With r²SCAN+rVV10, we obtain for AgSn2Se4 [I-4] an absorption of a small sphere in water (400 to 700 nm) of 10 μm²/μm³ and an absorption of a small sphere in water (700 to 1350 nm) of 3.5 μm²/μm³.
Calculations on monoclinic Zn2La4S [C2/m] with r2SCAN yield a mean Bader charge (La) of 1.08 e, a mean Bader charge (Zn) of -1.37 e and a mean Bader charge (S) of -1.58 e.
With r2SCAN, we obtain for tetragonal InPd6Mg [I4mm] a mean Bader basin volume (Mg) of 5.4 Å³, a mean Bader basin volume (Pd) of 17.5 Å³ and a mean Bader basin volume (In) of 14.5 Å³.
With r2SCAN, we obtain for orthorhombic Zn5CoTi6 [Immm] a mean Bader basin volume (Ti) of 11.7 Å³, a mean Bader basin volume (Co) of 18.4 Å³ and a mean Bader basin volume (Zn) of 18.3 Å³.
With r2SCAN, we obtain for FrKN4 [I41/amd] an interband ε2 (3 eV) of 0.37 and an interband ε2 (5 eV) of 0.20.
With r²SCAN+U shifted to the HSE06 gap, we obtain for monoclinic MnPb4Sb3O13 [Cm] a refractive index at 589 nm (at 27° from c) of 2.31, a refractive index at 589 nm (at 12° from a) of 2.36 and a refractive index at 589 nm (at 14° from b) of 2.36.
Calculations on soluble anhydrite (CaSO4) [P6422] with r2SCAN yield a field gradient Vzz (Ca) of -2.80 ×10²¹ V/m², a field gradient's asymmetry (Ca) of 0.01, a quadrupole coupling size (Ca) of 2.76 MHz, a highest NQR line (Ca) of 0.591 MHz, a field gradient Vzz (S) of 0.26 ×10²¹ V/m² and a field gradient's asymmetry (S) of 0.78.
Calculations on tetragonal AuIrBa2Ge [P4/nmm] with r2SCAN yield a states at Fermi level with spin-orbit coupling of 0.66 per eV per atom.